HSE06-D3(BJ)//r²SCAN+rVV10 run on MgF2 surface with (110) orientation, reaction MgBr2* → Mg vacancy + MgBr2(g) at a top Mg atom (originally bonded to 5 F), 1.58 nm² surface cell (remark: not checked against measurements; a state may be metastable) finished: desorption energy of the etch product = 4.29 eV